Calculated properties

Q: What does ωB97M(2)//PBE0-D3(BJ) give for the gas-phase reaction Si(CH3)3(OCH(CH2N(CH3)2)(CH3)) → CH3N(CH3)CH2CHCH2 + Si(CH3)3(OH) (remark: not checked against measurements)?
A: The reaction enthalpy Δ_rH at T = 298 K is 65.6 kJ/mol.

Q: What does PBEsol on r2SCAN geometries give for a single Ga impurity atom in a bond-switched amorphous SiO₂ network at ordinary density (q = 0, ensemble mean over amorphous models, lowest-energy site in each) (remark: not checked against measurements; the glass is a bond-switching model)?
A: The E_sol vs. bulk Ga is 2.63 eV and the solution energy referenced to the isolated Ga atom is -0.44 eV.

Task: estimate the rev-vdW-DF2//r2SCAN+rVV10 result for the reaction Zr* + 4 F* + HNMe2(g) → Zr vacancy + ZrF3(NMe2)(g) + HF(g) at a top Zr atom (originally bonded to 6 F) on β-phase ZrF₄(-111) (A = 1.80 nm² per surface cell) (remark: r2SCAN+rVV10 missed its lab check on which materials etch).
Answer: energy of the overall reaction per atom removed 3.11 eV

Task: estimate the PBEsol ΔSCF on r2SCAN+rVV10 geometries result for a Hf atom (in C9H17HfN2O3; bonded to 2 N and C, and to 2 O of the surface) of the adsorbed product of the step O-Hf(C5H5)(NMe2)2* + O3 → O-Hf(NMe2)2(C5H5O3)* (earlier: HfCp(NMe2)3 binds at O-H and loses NMe2 as HNMe2) on α-cristobalite SiO2(101) with 4.9 single silanols per nm² (coverage 0.61 per nm²) (remark: its lab check passed, but had no case like this; its calibration, in a metal, may not carry over; the product may have lower forms; less sure for a transition metal in a compound).
Answer: Hf 4f7/2 binding energy (referenced to the vacuum level of the adsorbate-free surface, calibrated to one measured line) 21.18 eV

Q: What does r2SCAN+rVV10 give for the reaction Zr-O + NH3 → Zr-NH2 + H-O of one molecule with one Zr-O bond in a-ZrO₂ (after reaction at one 2.03 Å bond chosen for a low-lying TS, a site with 7 O neighbors on the attacked Zr and 3 Zr on the leaving O, at 106° and 110° to the bond) (remark: a learned potential made the glass; other bonds change too; the attacked bond doesn't fully break)?
A: The d(Zr–O) between the attacked and leaving atoms is 2.21 Å, the distance of the molecule's nitrogen atom from the attacked zirconium atom is 2.31 Å, the d(N_molecule–H_transferred) is 2.23 Å and the d(O_leaving–H_transferred) is 0.97 Å.

Task: estimate the r2SCAN+rVV10 result for H2S adsorbed on fluorinated hexagonal La2O3(0001), with 15.0 F per nm² (associative (non-dissociative) adsorption at 0.83 nm⁻²) (remark: one of several forms of this termination; the surface is metastable, as it has a lower form).
Answer: closest bonding distance of adsorbate S to surface La 3.18 Å and largest change in S-H bond length on adsorption 0.003 Å

Task: estimate the r2SCAN+rVV10 on r2SCAN geometries result for amorphous Si₂N₂O with one added Ru atom (mean over the most stable site of each cell) (remark: not checked against measurements; a learned potential made the glass; the guest binds to a flaw of the glass in some cells).
Answer: transition level ε(+2/+1) measured from the VBM 0.24 eV, transition level ε(+1/0) measured from the VBM 0.88 eV and transition level ε(0/−1) measured from the VBM 1.79 eV

Task: estimate the scalar-relativistic Hartree-Fock result for the isolated neutral Mn–Hf diatomic system (lowest-energy electronic solution found, vs. two non-interacting atoms) (remark: not checked against measurements).
Answer: interatomic potential at 0.3 Å 9915.5 eV, interatomic potential at 0.35 Å 6586.3 eV, interatomic potential at 0.4 Å 4458.3 eV, interatomic potential at 0.45 Å 3090.2 eV, interatomic potential at 0.5 Å 2200.7 eV and interatomic potential at 0.6 Å 1186.2 eV

Q: What does RPBE//rev-vdW-DF2 give for the SiCl₃I/HfSi(210) adsorption system (Si-terminated surface, crystal axes chosen so that b < c < a) (remark: the same calculation in rev-vdW-DF2 missed its lab check; an adsorbate has partly split)?
A: The surface binding energy of the adsorbate, E_b (negative if bound) is -0.78 eV and the E_f (vs. HCl(g), SiH₄(g), HI(g), H₂(g)) is -3.39 eV.

Q: What does r2SCAN-D4//ωB97X-D3(BJ) give for the gas-phase dissociative electron attachment e⁻ + CH3CCl3 → CCl3CH2 + H⁻ (parent molecule: 1,1,1-trichloroethane) (remark: not checked against measurements)?
A: The thermochemical threshold at 0 K is 3.46 eV.

In the lab, MoSi2 (I4/mmm) shows a work function of 4.73 eV.
Q: What does RPBE//rev-vdW-DF2 give for the (1 0 0) facet of molybdenum disilicide (I4/mmm) (axes: 3.2 × 3.2 × 7.9 Å) (remark: not checked against measurements)?
A: The workfunction is 4.66 eV.

Q: What does RPBE ΔSCF on r2SCAN+rVV10 geometries give for a Ti atom (bonded to 4 N, and to Ir of the surface) of intact adsorbed Ti(NMe2)4 on bare Ir(111) (coverage 0.98 per nm²) (remark: not checked against measurements; less sure for a transition metal in a compound)?
A: The core-level Ti 2p3/2 binding-energy shift (relative to Ti bonded to 4 N in gaseous Ti(NMe2)4, after adding the adsorbate-free surface's work function) is 0.07 eV.